DFT results

With PBE, we obtain for a neutral Cr vacancy (VCr) in C15 NbCr2 (24-atom cell) a mean outward shift of the defect site's first shell of neighbours of -0.074 Å and a largest shift of a host atom of 0.074 Å. Calculations on a neutral Ga vacancy (VGa) (site 2 of 8) in trigonal Ga8Te3Se3S2 (P3m1, trigonal) (48-atom cell) with PBE+D3(BJ) yield a mean outward shift of the defect site's first shell of neighbours of -0.537 Å and a largest shift of a host atom of 0.904 Å. With PBEsol, we obtain for a neutral N vacancy (VN) (site 5 of 6) in trigonal InScAl4N6 (P3m1, trigonal) (36-atom cell) a mean outward shift of the defect site's first shell of neighbours of -0.067 Å and a largest shift of a host atom of 0.079 Å. Calculations on a neutral Hf vacancy (VHf) in rhombohedral HfTi3N4 (R-3m, rhombohedral) (32-atom cell) with r2SCAN yield a mean outward shift of the defect site's first shell of neighbours of 0.070 Å and a largest shift of a host atom of 0.089 Å. Calculations on a neutral N vacancy (VN) (next to 3 Hf and 3 Zr) in trigonal HfZr2N3 (P-3m1, trigonal) (24-atom cell) with PBEsol yield a mean outward shift of the defect site's first shell of neighbours of 0.038 Å and a largest shift of a host atom of 0.038 Å. With PBE, we obtain for a neutral Nb-on-Al antisite defect (NbAl) (site 1 of 5) in trigonal NbWAl10 (P312, trigonal) (36-atom cell) a mean outward shift of the defect site's first shell of neighbours of 0.025 Å and a largest shift of a host atom of 0.047 Å. With r2SCAN, we obtain for a neutral As-on-In antisite defect (AsIn) in CuPt-ordered InGaAs2 (28-atom cell) a mean outward shift of the defect site's first shell of neighbours of -0.009 Å and a largest shift of a host atom of 0.120 Å. Calculations on a neutral Ge vacancy (VGe) (site 1 of 5) in trigonal Si6CGe5 (P3m1, trigonal) (36-atom cell) with PBE yield a mean outward shift of the defect site's first shell of neighbours of -0.430 Å and a largest shift of a host atom of 0.455 Å.